formula  symmetry  case  functional  remark  result
clean InAs(110)  -  neutral Sn atom on In's site, 1.57 nm² cell  r²SCAN+rVV10  this method missed its lab check; may include the trapping of the dopant's carrier  surface segregation energy referenced to layer 6, negative if favored -0.64 eV; segregation energy from the 6th to the 2nd atomic layer, negative if favorable -0.13 eV; ΔE_seg from layer 6 to layer 3, negative when the atom prefers layer 3 -0.08 eV; E_seg(6→4), negative = favourable -0.01 eV
bare C54-TiSi2(001)  -  surface Si atom (bonded to 2 Si and 3 Ti, and to C of the adsorbate; 0.1 Å below the adsorbate-free surface's top heavy atom; one of 2 alike) beside intact adsorbed CF2, coverage 0.64 per nm²  PBEsol ΔSCF on r²SCAN+rVV10 geometries  its lab check passed, but had no case like this; the thin slab distorts; the surface is metastable, as it has a lower form; at best metastable, as a reacted form is lower  Si 2p3/2 binding energy (referenced to the Fermi level, calibrated to one measured line) 99.42 eV; Si 2p3/2 core-level shift with respect to the substrate line 0.27 eV
cubic ordered Mg₀.₇₅Cd₀.₂₅Te  P4̄3m  Sc_Mg, ordered alloy  r²SCAN+rVV10  -  net atomic charge of Sc from Bader analysis, defect charge state +1 1.71 e
tetragonal P4mm PbTiO₃(001) ferroelectric capacitor with Al(001) electrodes under short-circuit boundary conditions  -  16 cation planes thick, ending in TiO2 below and PbO above, fcc Al strained to fit the film, abrupt single-domain model, polarized toward the top interface, at the interface that the polarization points toward  r²SCAN+rVV10  not checked against measurements  film–electrode spacing, measured from the outermost cations to the first electrode plane 2.76 Å; buckling of the interfacial electrode plane 0.22 Å; electrode Bader charge (half nearest the interface) -0.54 e/nm²; average net charge on the film's outermost oxygen atoms from Bader analysis -1.16 e; height of the film's outermost O atom relative to its last cation plane -0.58 Å